Computed values

AgGa2Pt2 (P4/mbm) by PET-MAD-S 1.6 (machine-learned potential) -> bulk modulus B 140 GPa
GeIn2S(110) (I-42d), 4.2 Å film by TASK -> ionization potential 5.17 eV
Co4HfV (F-43m), Sc_Hf center, 1 in 4 by GGA-PBEsol -> a-axis length 6.608 angstrom, avg. dopant–NN distance (16 neighbors) 2.769 angstrom, ΔV/V (per-atom volumes) -0.195 %
chalcopyrite Sb2SiZn, P_Sb center, 1 in 32 by HSE -> substitutional energy -0.33 eV